{"compound": "MoB", "space_group": "No. 141", "method": "PBEsol", "electronic density of states near the Fermi level (within about 0.2 eV) [states/eV per atom]": 0.326, "G_H [GPa]": 218.9, "Young's modulus (Voigt–Reuss–Hill average) [GPa]": 537.5, "C11 [GPa]": 584.8, "C12 [GPa]": 208.3, "C13 [GPa]": 197.3, "experiment": "Young's modulus 345 GPa (α, 298 K)"}
{"compound": "Mg2AgGaTe3Se", "space_group": "Cm", "method": "r²SCAN", "polycrystalline transverse sound velocity [km s⁻¹]": 1.830, "Debye temperature Θ_D from the average sound velocity [K]": 196.0}